According to r2SCAN+rVV10, orthorhombic Ag₂PdS₂ in Cmc2₁ has an effective mass of electrons of 0.21 m_0.

At the AM05 level, monoclinic Ag₂SrO₂ in C2/c shows an effective mass of electrons of 1.07 m_0.

At the r²SCAN level, orthorhombic Cu₂S₃ in Fdd2 shows an effective mass of electrons of 0.56 m_0.

According to r²SCAN, cubic Sr₆ZrSe₈ in Fm3̄m has an effective mass of electrons of 0.78 m_0.

According to rVV10, Al4O4I3Br in Cm has an effective mass of electrons of 0.25 m_0.

At the r2SCAN+D3(BJ) level, K2Na2Cu4Te3Se in Cm shows an effective mass of electrons of 0.14 m_0.

According to GGA-PBEsol, cubic NbRhSi in F4̄3m has an effective mass of electrons of 0.17 m_0.

At the PBEsol+SOC level, Al3P2As in P3m1 shows an effective mass of electrons of 0.32 m_0.